Computed values

compound & symmetry & system & functional & remark & result \\
\hline
wurtzite AlN & P63mc & Si on N's site, charge -1 & r²SCAN & - & Si off-centering distance d$_{off}$ 0.00 Å \\
gaseous SiHBr2 & - & name: dibromosilyl radical & ωB97M-V without VV10//ωB97X-D3(BJ) & - & total dipole moment 0.95 D \\
CH2CCHCCH2 adsorbed on Al/Ni-terminated NiAl(110) & - & - & rev-vdW-DF2 & - & net atoms-in-molecules (AIM) charge of the adsorbate -1.78 e; adsorption-induced work function shift Δφ for a surface area of 0.94 nm² per adsorbate -0.42 eV; wavenumber of the stiffest harmonic adsorbate mode 3036 cm^-1 \\
Si(100)-(2×1), with one Cl on each dimer atom & - & reaction BuSH → SBu* + H* (by S-H scission, opening one of the surface's Si-Si bonds; BuSH = butanethiol), 1.18 nm² cell, gas at 10 Pa & transition-state theory on optB88-vdW//r²SCAN+rVV10 & r2SCAN+rVV10 missed its lab check on sticking probabilities; the product can fall back, so it assumes a further step that takes 1 s; with estimated vibrations & base-10 logarithm of the per-site net rate in s⁻¹ at 150 °C, assuming no competing reactions -14.3; base-10 logarithm of the per-site net rate in s⁻¹ at 250 °C, assuming no competing reactions -14.1; base-10 logarithm of the per-site net rate in s⁻¹ at 350 °C, assuming no competing reactions -14.1; base-10 logarithm of the per-site net rate in s⁻¹ at 450 °C, assuming no competing reactions -14.2 \\